First-principles data

When the cadmium mercury zinc selenide Cd3HgZn2Se6 (space group P3m1) is calculated with r2SCAN, the mass density is 5.891 g/cc, the average nearest-neighbour interatomic distance is 2.554 Å, the cell parameter a is 4.220 Å, the unit-cell edge length c is 20.88 Å and the average nearest-neighbor distance at the 4-coordinate Se site is 2.596 Å. We ran PBEsol on AgAl3As2Te2 (space group P-4m2) (+0.8% biaxial strain in the (100) plane) and found that its energy difference ΔE with respect to the unstrained lattice is 1.163 meV per atom and its avg. in-plane stress (+ = tension) is 0.885 GPa. When the magnesium beryllium zinc sulfide MgBeZn4S6 (space group P3m1) is calculated with r2SCAN, the wavenumber of the lowest-lying optical phonon at the Brillouin zone centre (negative if imaginary) is 42.07 cm-1, the orientation-averaged phonon thermal conductivity at 300 K is 11.53 W m-1 K-1, the κ_L (⊥ c, 300 K) is 13.22 W m-1 K-1 and the Tr(κ_L)/3 at 300 K with zero isotopic mass variance is 12.13 W m-1 K-1. When ordered Ta0.5Nb0.5N (space group Pmma) is calculated with PBEsol (remark: without LO-TO splitting), the highest-frequency Γ mode without LO–TO splitting is 668 cm-1. When the Y-Co-Al compound YCoAl2 (space group Cmcm) (+1.5% uniaxial strain along [100]) is calculated with PBEsol (remark: without LO-TO splitting), the highest-frequency Γ mode without LO–TO splitting is 349 cm-1. We ran PBEsol+D3(BJ)+SOC on NiAs-type beryllium telluride and found that its mean density of states in a window of roughly ±0.2 eV centred on E_F is 0.143 states/eV per atom. We ran r2SCAN on the calcium thallium bromide CaTl2Br4 (space group C2/m) (remark: without LO-TO splitting) and found that its highest-frequency Γ mode without LO–TO splitting is 199 cm-1. We ran PET-OMat-S (machine-learned potential) on D019 Fe3Ga (space group P63/mmc) (remark: without LO-TO splitting) and found that its highest-frequency Γ mode without LO–TO splitting is 282 cm-1. When the magnesium lanthanum niobium oxide Mg2LaNbO6 (space group R3) is calculated with r2SCAN, the average volume per atom is 12.0 Å³ per atom. When CsNaCaH4 (space group I4mm) is calculated with PBEsol, the mass density is 2.446 g/cc, the average nearest-neighbour interatomic distance is 2.366 Å, the cell parameter a is 4.388 Å, the unit-cell edge length c is 14.10 Å and the average nearest-neighbor distance at the 9-coordinate Na site is 2.943 Å. As measured, unstrained BP (F-43m) has a band gap of 2.0 eV (298 K). We ran PBEsol on zinc-blende BP (space group F-43m) (+1% uniaxial strain along [110]) and found that its calculated energy gap is 1.01 eV. When ordered Sn0.5Ge0.5N (space group P63/mmc) is calculated with SCAN, the mean density of states in a window of roughly ±0.2 eV centred on E_F is 0.070 states/eV per atom.